Calculated properties

Within TM, ScCr₂Te₄ in C2/m (remark: doubtful: it includes the strain energy of another functional's geometry) is found to have an E_f of -0.55 eV per atom.